First-principles data

Within PBE0-D3(BJ)/SMD//B3LYP-D4 with 12 explicit outer waters, the aqueous equilibrium [Cu(H2O)6]²⁺ + C4H4O5²⁻ ⇌ [Cu(C4H4O5)(H2O)5] + H2O (ligand, in any protonation state: L-malate) (remark: the same calculation in ωB97M-V/SMD missed its lab check; the method's mean absolute error on like measurements is 2.2 log units) is found to have a lg K for complex formation at 25 °C of 8.6.
the gas-phase formation of SiH3SiH2I and SiH3I from SiH2I2 and Si2H6 by silylation was studied in ωB97M-V//ωB97X-D3(BJ), where its Eckart tunneling correction factor for the highest transition state at 100 °C equals 1, its Eckart tunneling correction factor for the highest transition state at 200 °C equals 1, its Eckart tunneling correction factor for the highest transition state at 300 °C equals 1 and its Eckart tunneling correction factor for the highest transition state at 400 °C equals 1.
A gain peak (mostly the symmetric C-H stretch of CH3 bonded to N) in the infrared difference spectrum (after less before, reacting groups only, field normal to the surface, 20 cm-1 line width) of the step N-H* + Hf(NEtMe)4 → N-Hf(NEtMe)3* + HNEtMe on NH2/NH-terminated β-Si3N4(0001) (6.0 NH2 nm⁻², 6.0 NH nm⁻²) (cell covering 1.5 square nanometres) was studied in r2SCAN+rVV10 (remark: not checked against measurements; the product may have lower forms), where its increase in IIR per cell, reported as one line of the same peak amplitude equals 100 km/mol.
Within r2SCAN-D4//ωB97X-D3(BJ), an intermediate of the gas-phase oxygen transfer CoCp(CO) + N2O → CoOCp(CO) + N2 (spin triplet, original bonds retained alongside the new ones) (remark: not checked against measurements) is found to have a 298 K enthalpy referenced to the isolated reactants of 17.5 kJ/mol.
the gas-phase reaction Co(iPr-amd)3 + H2O → Co(OH)(iPr-amd)2 + HiPr-amd (iPr-amd: N,N'-diisopropylacetamidinato) was studied in r2SCAN-D4//PBE0-D3(BJ) (remark: not checked against measurements; a ground state's spin is unsure), where its heat of reaction at 298 K (ΔH, negative if exothermic) equals 43.1 kJ/mol.
Within r²SCAN, an O atom (bonded to 3 In at 2.02 to 2.12 Å) in InGaZnO4 (amorphous, low density, 4.75 g/cm³) (defect-free, melt-quenched sample 4) (remark: such values missed their lab check; a learned potential made the glass) is found to have a nuclear quadrupole coupling constant C_Q of ¹⁷O of 5.99 MHz and an electric field gradient asymmetry parameter of 0.53.
Within r2SCAN-D4//ωB97X-D3(BJ), the gas-phase dissociative electron attachment e⁻ + SiMe2(SiMe3) → SiMe2⁻ + SiMe3 (remark: not checked against measurements) is found to have a thermodynamic threshold energy at 0 K of 1.85 eV.
The reaction SbH3(g) → SbH2* + H* (dissociative adsorption) at two top atoms that surface each other across a trough (bare Si and bare Si) on otherwise hydrogen-covered silicon (110) surface (cell cross-section 1.25 nm² parallel to the surface) was studied in r2SCAN+rVV10 (remark: not checked against measurements), where its reaction energy relative to the separated reactants equals -2.70 eV.